tetragonal PTO (space group P4mm), Ti-on-Pb antisite (Ti_{Pb}) by r2SCAN with HSE06 band edges (remark: further charges may be stable) → spectral width of the emission at T = 300 K (h⁺ capture, initial q = +1) 0.61 eV